First-principles data

| formula | case | method | remark | result |
|---|---|---|---|---|
| amorphous multicomponent oxide with In, Ga and Zn cations in a mole ratio of 3:1:1 | In atom (bonded to 6 O; 2.32 Å from the defect) at an O vacancy holding one H (charge +1; as H on metal; the missing O was bonded to 3 In; nearest metals In at 2.0 Å, In at 2.1 Å, In at 2.3 Å, Zn at 2.8 Å and Ga at 3.3 Å) | DFT (r2SCAN) | such values missed their lab check, which had only other elements; a learned potential made the glass; includes a lasting rearrangement of the glass | ¹¹⁵In nuclear quadrupole coupling constant (C_Q) -206 MHz; quadrupole asymmetry parameter η 0.58 |
| a-InGaZnO$_4$ (low density, 5.24 g/cc) | In atom (bonded to 5 O; 3.95 Å from the defect) at an O vacancy holding one H (charge -1; as H on metal; the missing O was bonded to 2 In and 1 Zn; nearest metals In at 1.5 Å, In at 1.8 Å, Zn at 2.1 Å, Ga at 3.3 Å and Zn at 3.5 Å) | LAK on r2SCAN geometries | such values missed their lab check, which had only other elements; a learned potential made the glass; it may ionize in a larger cell; metals trap two of the electrons, and in HSE06 such forms are almost never as stable as charge +1 | ¹¹⁵In nuclear quadrupole coupling constant (C_Q) -323 MHz |